Computed values

B4 Ni1 Zr1 [Cmmm, #65] was studied in DFT-PBEsol, where its θ$_{D}$ from the mean sound velocity equals 836.7 K.
Within PET-OMat-S (machine-learned potential), Al1 In1 S5 Se1 Zn3 [R3, #146] is found to have a θ$_{D}$ from the mean sound velocity of 263.1 K.
La3 P4 Sn1 [Pm$\bar{3}$m, #221] was studied in DFT-PBEsol, where its θ$_{D}$ from the mean sound velocity equals 291.6 K.
Within DFT-PBEsol, B1 Cu1 S1 Se1 [I2$_{1}$2$_{1}$2$_{1}$, #24] is found to have a θ$_{D}$ from the mean sound velocity of 452.6 K.